DFT results

LaAuSi in Pmmm; DFT (r2SCAN); net magnetization: 0.00 μB per atom
SmIrSi3 in I4mm; DFT (r2SCAN) (remark: 4f moments left out); net magnetization: 0.00 μB per atom
lithium aluminum disulfide (LiAlS2) in I-42d; PBE0; net magnetization: 0.00 μB per atom
potassium calcium fluoride (KCaF3) in R-3c; r2SCAN0; net magnetization: 0.00 μB per atom
ε-Cu3Sn in Pmmn; DFT (r2SCAN); net magnetization: 0.00 μB per atom
CuFeF4 in C2/m; DFT (r2SCAN); net magnetization: 0.00 μB per atom
TlTaWO6 in Ima2; DFT (r2SCAN); net magnetization: 0.00 μB per atom
Sr3MnN3H in P21/m; DFT (r2SCAN); net magnetization: 0.00 μB per atom
CaCr2Te4 in Fd-3m; DFT (r2SCAN); net magnetization: 0.86 μB per atom
Cs4NiFe3O8 in P-4; DFT (r2SCAN); net magnetization: 0.12 μB per atom
Rb4(O2)3 in R3c; DFT (r2SCAN); net magnetization: 0.10 μB per atom
Rb4VO3Br2 in Cmcm; r2SCAN+U (remark: the magnetic order is undecided); net magnetization: 0.10 μB per atom